Computed values

| compound | symmetry | system | functional | formation energy [eV] |
|---|---|---|---|---|
| tetragonal YSi₂TaO₈ | I4̄m2 | neutral Ta_Si defect (site 2 of 2), 36-atom supercell, referenced to the pure elements | DFT (PBEsol) | 2.74 |